We ran LAK on r²SCAN geometries on an O atom (bonded to 1 Ga and 2 Zn at 1.83 to 1.91 Å) in amorphous InGaZnO4 of low density (5.53 g/cm³) (defect-free, quenched sample 7) (remark: such values missed their lab check; a learned potential made the glass) and found that its ¹⁷O quadrupolar coupling constant C_Q is 5.01 MHz.